CCSD(T)//PBE0-D3(BJ) predicts that the gas-phase reaction Si(iBu)(NMe2)3 → Si(NMe2)3 + iBu has a bond dissociation enthalpy at 298 K of 372.9 kJ/mol.
ωB97M(2)//PBE0-D3(BJ) gives the gas-phase reaction Zr(NMe2)4(thf) → Zr(NMe2)4 + THF (thf: tetrahydrofuran) (remark: not checked against measurements) a bond dissociation enthalpy at 298 K of 54.2 kJ/mol.
CCSD(T)//PBE0-D3(BJ) gives the gas-phase reaction SnCl4(OH2) → SnCl4 + H2O (remark: not checked against measurements) a bond dissociation enthalpy at 298 K of 22.0 kJ/mol.
PBE0-D3(BJ) gives the gas-phase reaction HfCpCl3 → HfCpCl2 + Cl (remark: not checked against measurements) a bond dissociation enthalpy at 298 K of 483.6 kJ/mol and a reaction entropy at 298 K and 1 bar of 157 J/(mol K).
ωB97M-V//PBE0-D3(BJ) gives the gas-phase reaction ZrF4 → ZrF3 + F (remark: not checked against measurements) a bond dissociation enthalpy at 298 K of 651.7 kJ/mol, a Gibbs energy of reaction at 298 K and 1 bar of 608 kJ/mol, a Gibbs energy of reaction at 500 K and 1 bar of 578 kJ/mol and a Gibbs energy of reaction at 700 K and 1 bar of 549 kJ/mol.
CCSD(T)//PBE0-D3(BJ) gives the gas-phase reaction TiF3 → TiF2 + F a bond dissociation enthalpy at 298 K of 624.0 kJ/mol.
ωB97M(2)//PBE0-D3(BJ) gives the gas-phase reaction CaEt2 → CaEt + Et (remark: not checked against measurements) a bond dissociation enthalpy at 298 K of 171.9 kJ/mol.
r2SCAN-D4//PBE0-D3(BJ) gives the gas-phase reaction Li(OtBu) → Li + OtBu (remark: not checked against measurements) a bond dissociation enthalpy at 298 K of 357.6 kJ/mol.
CCSD(T)//PBE0-D3(BJ) predicts that the gas-phase reaction InMe2(iBu) → InMe2 + iBu (remark: not checked against measurements) has a bond dissociation enthalpy at 298 K of 256.7 kJ/mol.
PBE0-D3(BJ) predicts that the gas-phase reaction TaCl4(OiPr) → TaCl4 + OiPr (remark: not checked against measurements) has a bond dissociation enthalpy at 298 K of 386.9 kJ/mol and a reaction entropy at 298 K and 1 bar of 183 J/(mol K).
CCSD(T)//PBE0-D3(BJ) predicts that the gas-phase reaction IrCp(C4H6) → IrCp + butadiene (C4H6: butadiene) (remark: not checked against measurements) has a bond dissociation enthalpy at 298 K of 464.7 kJ/mol.
ωB97M-V//PBE0-D3(BJ) gives the gas-phase reaction Al(GeH3)Cl2 → AlCl2 + GeH3 (remark: not checked against measurements) a bond dissociation enthalpy at 298 K of 287.8 kJ/mol, a Gibbs energy of reaction at 298 K and 1 bar of 247 kJ/mol, a Gibbs energy of reaction at 500 K and 1 bar of 218 kJ/mol and a Gibbs energy of reaction at 700 K and 1 bar of 189 kJ/mol.
ωB97M-V//PBE0-D3(BJ) gives the gas-phase reaction TaEtCl4 → TaCl4 + Et a bond dissociation enthalpy at 298 K of 206.1 kJ/mol, a Gibbs energy of reaction at 298 K and 1 bar of 149 kJ/mol, a Gibbs energy of reaction at 500 K and 1 bar of 111 kJ/mol and a Gibbs energy of reaction at 700 K and 1 bar of 73 kJ/mol.
ωB97M(2)//PBE0-D3(BJ) predicts that the gas-phase reaction BiH2Br → BiH2 + Br (remark: not checked against measurements) has a bond dissociation enthalpy at 298 K of 248.7 kJ/mol.
r2SCAN-D4//PBE0-D3(BJ) predicts that the gas-phase reaction Cu(hfac)(C2H4) → Cu(hfac) + C2H4 (hfac: hexafluoroacetylacetonato) (remark: this method missed its lab check) has a bond dissociation enthalpy at 298 K of 201.2 kJ/mol.
ωB97M(2)//PBE0-D3(BJ) gives the gas-phase reaction Mo(OtBu)4 → Mo(OtBu)3 + OtBu (remark: not checked against measurements; a ground state's spin is unsure) a bond dissociation enthalpy at 298 K of 345.5 kJ/mol.